Calculated properties

monoclinic BaCuNiF7 (space group C2)
functional: r2SCAN+U
calculated least direct gap: 0.90 eV